Computed values

Crystal & Symmetry & System & Method & Surface formation energy [J m⁻²] \\
\hline
NaSr$_{2}$NdTi$_{4}$O$_{12}$(001) slab & P-42m & - & r2SCAN+rVV10 & 1.4 \\
lanthanum indium nitride La$_{2}$InN & Cmcm & (150) surface plane & r²SCAN & 0.7 \\